First-principles data

crystalline germanium (Fd-3m) with 6.8×10²⁰ cm⁻³ of aluminum impurities occupying 1.56% of the lattice sites, non-SOC calculation, ordered array of neutral impurities, host at its undoped r2SCAN lattice constants, conduction band edge defined at L by LAK on r²SCAN geometries (remark: not checked against measurements) -> undoped-host Γ-valley offset EΓ − Ec 0.032 eV, doping-induced shift of the Γ valley relative to the conduction band edge 0.024 eV, Ec(0.81 ΓX) − E_CBM in the undoped host 0.301 eV, change in E_valley − Ec on doping for the conduction valley at k = 0.81 ΓX -0.017 eV